Computed values

[r²SCAN] V6CS2 (C2/m): density of states at the Fermi energy = 0.64 per eV per atom
[r2SCAN+rVV10] C4H14CoN2O6P2 (C2/c): C 2p PDOS per atom integrated over occupied states = 2.7, occupied C 2p band center relative to the valence band maximum = -6.82 eV, P 3p PDOS per atom integrated over occupied states = 1.5, occupied P 3p band center relative to the valence band maximum = -7.00 eV, O 2p PDOS per atom integrated over occupied states = 5.1, occupied O 2p band center relative to the valence band maximum = -4.40 eV
[r²SCAN] Ca2NiCuSn4 (Amm2): Bader volume averaged over Ca sites = 15.3 Å^3, Bader volume averaged over Ni sites = 18.0 Å^3, Bader volume averaged over Cu sites = 18.8 Å^3, Bader volume averaged over Sn sites = 30.0 Å^3
[r²SCAN] CaPd4Cu2 (I4/mmm): average Bader charge of Ca = 1.38 e, average Bader charge of Pd = -0.42 e, average Bader charge of Cu = 0.14 e
[r²SCAN] Ca4Mg3Cu (P4/mmm): bulk modulus K = 29 GPa
[r2SCAN+U] Ni3Sb(PO4)4 (Pm): C11 = 145 GPa, C12 = 19.6 GPa, C13 = 41.7 GPa, C22 = 154 GPa, C23 = 14.4 GPa, C33 = 147 GPa
[r²SCAN] Yb2Zn3Ge3 (C2/m) (remark: metallic, and in good metals electrons carry most of the heat): bulk-to-shear modulus ratio = 1.44, longitudinal sound velocity = 4.10 km s⁻¹, transverse sound velocity = 2.46 km s⁻¹, Debye-averaged speed of sound = 2.72 km s⁻¹, characteristic Debye temperature Θ = 303 K, lower limit of lattice thermal conductivity = 0.70 W/m·K
[r²SCAN] NaCaIrH6 (F-43m): density-of-states mass of conduction electrons = 1.1 mₑ, Nc at 300 K = 2.9e+19 cm^-3, splitting between the lowest and second-lowest conduction bands = 2.50 eV, effective hole mass = 21 mₑ, energy separation between the two highest valence bands = 0.00 eV
[r²SCAN] CsKPdH2 (I4mm): modulus of the potassium nuclear quadrupole coupling e²Qq/h = 4.49 MHz, highest pure quadrupole resonance frequency of potassium = 2.24 MHz
[r2SCAN with spin–orbit coupling] RbSnICl2 (P21/m): valence-band spin splitting = 0.00 meV, spin-splitting parameter α of the valence band = 0.00 eV Å, conduction-electron spin splitting = 0.00 meV, SOC-induced spin-splitting parameter α (conduction band) = 0.00 eV Å
[r²SCAN] Al(H2PO2)3 (C2/c): density-of-states mass of conduction electrons = 0.96 mₑ, Nc at 300 K = 2.4e+19 cm^-3, splitting between the lowest and second-lowest conduction bands = 0.43 eV, effective hole mass = 8.6 mₑ, density-of-states mass md* for holes = 9.7 mₑ, Nv at 300 K = 7.6e+20 cm^-3
[r²SCAN] Sc2SeS2 (Immm): density-of-states mass of conduction electrons = 0.68 mₑ, Nc at 300 K = 1.4e+19 cm^-3, splitting between the lowest and second-lowest conduction bands = 0.60 eV, effective hole mass = 0.47 mₑ, density-of-states mass md* for holes = 0.59 mₑ, Nv at 300 K = 1.1e+19 cm^-3